{"formula": "aqueous [Ge(OH)(H2O)3]⁺", "case": "seesaw, singlet", "xc": "ωB97M-V/SMD//B3LYP-D4 with no outer waters", "WBI of the Ge–O(hydroxide) bond": 0.82, "smallest Wiberg bond order among the Ge–OH2 bonds": 0.24, "maximum Ge–OH₂ Wiberg bond index": 0.38}